{"formula": "ordered AlP0.25As0.75", "sg": "R3m, No. 160", "xc": "LDA", "volume [Å^3/atom]": 22}
{"formula": "ordered Ga1.5Al0.5O3", "sg": "Cm, No. 8", "case": "-1% axial strain in the [010] direction", "xc": "GFN1-xTB (tight binding)", "volume [Å^3/atom]": 11}